First-principles data

formula; symmetry; system; method; result
GaAlNp; P6/mmm; (2+2) SL; PBEsol+SOC; "near-Fermi-level density of states (DOS, window half-width ≈ 0.4 eV) 1.379 states/eV per atom; maximum local spin moment 3.196 Bohr magnetons; maximum absolute local orbital moment 2.488 Bohr magnetons"
PtFeNb₂Ta₂; Cmmm; (2+2) SL; HSE; near-Fermi-level density of states (DOS, window half-width ≈ 0.4 eV) 0.660 states/eV per atom